According to DFT-r2SCAN, RbLiS (P4/nmm) has a ΔE_rxn for S(s) loss of 3.81 eV per S atom and a first-step mass loss due to S release of 12.9 %.

At the DFT-r2SCAN level, LaPS (Pnma) shows a ΔE_rxn for S(s) loss of 2.06 eV per S atom and a first-step mass loss due to S release of 15.9 %.

According to DFT-r2SCAN, AgRhS₂ (R3m) (remark: the crystal is unstable) has a ΔE_rxn for S(s) loss of 0.28 eV per S atom.